Computed values

At the DFT (r2SCAN) level, CaPd4Si3 in P4/mmm, No. 123 shows a bulk modulus of 134 GPa. At the DFT (r2SCAN) level, Ba4Cr2TaS9 in P321, No. 150 shows a bulk modulus of 54 GPa. At the DFT (r2SCAN) level, Zr6Ru7Ga16 in Fm-3m, No. 225 shows a bulk modulus of 150 GPa. At the r2SCAN+rVV10 level, Y6Ge2SiSe3 in C2/m, No. 12 shows a bulk modulus of 72 GPa. At the DFT (r2SCAN) level, Sc2GaSb in Cmcm, No. 63 shows a bulk modulus of 71 GPa. According to DFT (r2SCAN), MgPtTeO6 in P42nm has a bulk modulus of 199 GPa. According to DFT (r2SCAN), Nb3Se5 in P1, No. 1 has a bulk modulus of 76 GPa. At the r2SCAN+rVV10 level, Ni2SbTe2 in P63/mmc shows a bulk modulus of 54 GPa. According to DFT (r2SCAN), Pd3Au2In2 in R-3m, No. 166 has a bulk modulus of 114 GPa. At the DFT (r2SCAN) level, LaZnGe in P63/mmc, No. 194 shows a bulk modulus of 77 GPa. At the DFT (r2SCAN) level, ScNb6Sn6 in P6/mmm, No. 191 shows a bulk modulus of 121 GPa. At the DFT (r2SCAN) level, Mg5CuIn4 in P4/mmm, No. 123 shows a bulk modulus of 51 GPa. According to DFT (r2SCAN), Zr2Ag2In in Cmmm, No. 65 has a bulk modulus of 106 GPa. At the r2SCAN+rVV10 level, (H3O)Na3(UO2)2(SeO3)4·H2O in P-1, No. 2 shows a bulk modulus of 32 GPa. According to r2SCAN+U, Ca3LaTi4O12 in Pm, No. 6 has a bulk modulus of 188 GPa. According to DFT (r2SCAN), Li2RuF6 in P42/mnm has a bulk modulus of 56 GPa. According to DFT (r2SCAN), Sr3LaIn4 in P4/mmm, No. 123 has a bulk modulus of 35 GPa. At the DFT (r2SCAN) level, CaZnGaAl2 in I4mm, No. 107 shows a bulk modulus of 70 GPa. According to r2SCAN+rVV10, CsCeCuS3 in Cmcm has a bulk modulus of 37 GPa. According to DFT (r2SCAN), Ni2AlGe3 in C2221, No. 20 has a bulk modulus of 134 GPa. At the r2SCAN+rVV10 level, InHf4S8 in R-3m shows a bulk modulus of 26 GPa. According to DFT (r2SCAN), FeRh4Si2 in R-3m, No. 166 has a bulk modulus of 227 GPa. At the r2SCAN+rVV10 level, C12H6N2O4Pb in Pmn21, No. 31 shows a bulk modulus of 34 GPa. At the DFT (r2SCAN) level, SrY3V4O16 in P-4m2, No. 115 shows a bulk modulus of 121 GPa.